At the r2SCAN meta-GGA level, CaLaZn2Si2 (P-3m1, No. 164) shows a states at the Fermi level per eV per atom of its element (Ca 3d) of 0.42, a states at the Fermi level per eV per atom of its element (La 5d) of 1.19, a states at the Fermi level per eV per atom of its element (La 4f) of 0.070, a states at the Fermi level per eV per atom of its element (Zn 3d) of 0.008 and a states at the Fermi level per eV per atom of its element (Si 3p) of 0.14. According to r2SCAN+rVV10, Ba3SrCu2 (C2/m, No. 12) has a mean Bader charge (Ba) of 0.57 e, a mean Bader charge (Sr) of 0.54 e and a mean Bader charge (Cu) of -1.13 e. At the r2SCAN meta-GGA level, RbAlO2 (Fd-3m) shows a distance to the next valence band of 0.00 eV. At the HSE06 hybrid DFT level, SrBiNpO6 (P-31c) shows a theoretical band gap of 2.9 eV. At the r2SCAN meta-GGA level, SrRuO3 (P63/mmc) shows an interband ε2 (3 eV) of 1.6 and an interband ε2 (5 eV) of 6.1. At the r2SCAN meta-GGA level, VMoPd3 (C2/m, No. 12) shows a field gradient Vzz (V) of 1.54 ×10²¹ V/m², a field gradient's asymmetry (V) of 0.61, a quadrupole coupling size (V) of 1.94 MHz, a highest NQR line (V) of 0.400 MHz, a field gradient Vzz (Mo) of 1.42 ×10²¹ V/m² and a field gradient's asymmetry (Mo) of 0.37. According to r2SCAN+rVV10, BaSr2CaCl8 (Pmmm, No. 47) has a distance to the next valence band of 0.00 eV. According to r2SCAN meta-GGA, La2Ru2CP2 (C2/m, No. 12) has an elastic constant (C11) of 250 GPa, an elastic constant (C12) of 72.6 GPa, an elastic constant (C13) of 69.2 GPa, an elastic constant (C22) of 240 GPa, an elastic constant (C23) of 99.7 GPa and an elastic constant (C33) of 183 GPa.